ordered Ga$_{0.8}$Al$_{0.2}$P in I$\bar{4}$m2 by PBE+D3(BJ) => hole eff. mass (directional harmonic avg.) 0.237 m_0
SnAlInGeO6 in R3 by PBE => hole eff. mass (directional harmonic avg.) 1.519 m_0, mixing energy relative to SnIn$_{2}$GeO$_{6}$ and SnAl$_{2}$GeO$_{6}$ in the R3 structure -23.82 meV/atom
ordered Ge$_{1.5}$Si$_{1.5}$N$_{4}$ in Imm2 by LDA => hole eff. mass (directional harmonic avg.) 0.739 m_0
Cd$_{6}$SeS$_{5}$ in Cm by optB88-vdW => hole eff. mass (directional harmonic avg.) 0.244 m_0
Hf$_{3}$S$_{4}$Se$_{2}$ in Cm by r²SCAN => hole eff. mass (directional harmonic avg.) 0.403 m_0
ε-MoO$_{3}$ by vdW-DF2 (remark: doubtful) => hole eff. mass (directional harmonic avg.) 1.865 m_0
ordered Hf$_{0.5}$Zr$_{0.5}$GeSiN$_{4}$ in Pm by PBE (remark: doubtful) => hole eff. mass (directional harmonic avg.) 1.622 m_0
NaLiSe in F-43m by LDA => hole eff. mass (directional harmonic avg.) 0.664 m_0
ordered InGa$_{0.5}$Al$_{0.5}$Se$_{1.5}$S$_{1.5}$ in P1 by r²SCAN => hole eff. mass (directional harmonic avg.) 0.695 m_0, mixing energy relative to In$_{2}$GaAlSe$_{6}$ and In$_{2}$GaAlS$_{6}$ in the R3 structure 11.24 meV/atom
HfPbSi$_{4}$N$_{8}$ in R3m by LDA (remark: doubtful: the gap is so narrow that the bands may be inverted) => hole eff. mass (directional harmonic avg.) 1.727 m_0
ordered Zr$_{0.25}$Hf$_{0.5}$Ti$_{0.25}$O$_{2}$ in C222 by PBE (remark: doubtful) => hole eff. mass (directional harmonic avg.) 2.621 m_0
ordered Sn$_{0.25}$Si$_{0.25}$Ge$_{0.5}$O$_{2}$ in Immm by optB88-vdW => hole eff. mass (directional harmonic avg.) 1.385 m_0, mixing energy relative to SnGeO$_{4}$ and SiGeO$_{4}$ in the Cmmm structure 37.66 meV/atom